According to PET-OMat-S (machine-learned potential), trigonal NaAgBaMnV2O8 (P3m1) has a lowest zone-centre optic mode frequency (negative when imaginary) of -112.1 cm-1.

At the DSH level, monoclinic NaP3O8 (C2/m) shows a calculated VBM–CBM gap of 9.37 eV.

At the DFT-PBEsol level, tetragonal ordered Ge0.625Si0.375 (P-4m2) shows an E_form of 0.02 eV/atom.

According to DFT (LDA), rhombohedral Nb7Ni (R-3m) has a near-Fermi-level density of states (DOS, window half-width ≈ 0.4 eV) of 0.995 states/eV per atom.

At the DFT-HSE06 level, CaFe7O12 (Im-3) (remark: not the ground state) shows a calculated VBM–CBM gap of 0.00 eV.

At the rVV10 level, orthorhombic CS2 (Pnma) shows an average volume per atom of 25.0 Å³ per atom.

At the OFR2 level, monoclinic Cs2CuTe2 (C2/m) (cell parameters taken from Cs2PdTe2) shows a near-Fermi-level density of states (DOS, window half-width ≈ 0.2 eV) of 0.445 states/eV per atom.

At the DFT-HSE06 level, orthorhombic Zr3Bi2Sb (Cmcm) (remark: doubtful: it includes the strain energy of another functional's geometry) shows an E_form of -0.65 eV/atom.

At the DFT-r2SCAN level, rhombohedral WTa2Si2C5 (R3m) shows a near-Fermi-level density of states (DOS, window half-width ≈ 0.2 eV) of 0.362 states/eV per atom.

According to rSCAN, cubic PdCd (Pm-3m) (remark: doubtful) has an average band velocity magnitude at E_F of 8.371 10⁵ m/s.

According to DFT-r2SCAN, SnGe4S3Te2 (I4mm) has a calculated smallest direct gap of 0.395 eV.

According to DFT-r2SCAN, IrCo12Ga3 (P4/mmm) has a calculated VBM–CBM gap of 0.00 eV.